DFT results

Compound, Space group, Theory, Result
tetragonal Sb2SnTi5, "I4/mcm, #140", DFT (r2SCAN), μ_0M_s 0.043 T; spin polarization of the density of states at the Fermi level 15 %
orthorhombic CSiV3, "Cmcm, #63", DFT (r2SCAN), imaginary part of the interband dielectric function at 0.5 eV 66; imaginary part of the interband dielectric function at 0.75 eV 56; imaginary part of the interband dielectric function at 1 eV 41; imaginary part of the interband dielectric function at 1.25 eV 38; imaginary part of the interband dielectric function at 1.5 eV 30; imaginary part of the interband dielectric function at 2 eV 21
orthorhombic FeSiZr, "Pnma, #62", DFT (r2SCAN), zz component of the Zr electric-field-gradient tensor in its principal axis system -2.26 ×10²¹ V/m²; asymmetry parameter of the electric field gradient at Zr 0.37; magnitude of CQ(Zr) 9.63 MHz; highest Zr NQR frequency 2.81 MHz; zz component of the Fe electric-field-gradient tensor in its principal axis system 2.16 ×10²¹ V/m²; asymmetry parameter of the electric field gradient at Fe 0.40
KPuF6, P-31c, DFT (r2SCAN), ΔEf -3.38 eV atom⁻¹